DFT results

HSE06 on r²SCAN geometries predicts that an In atom (bonded to 6 O; 3.50 Å from the defect) at an O vacancy (charge 0; the missing O was bonded to 3 In and 1 Ga; nearest metals In at 1.7 Å, Ga at 1.8 Å, In at 2.4 Å, In at 2.6 Å and Zn at 3.3 Å) in underdense amorphous InGaZnO₄ of density 5.53 g/cm³ (remark: such values missed their lab check, which had only other elements; a learned potential made the glass; the sign means little, as η is near 1) has a QCC C_Q for In-115 of -216 MHz.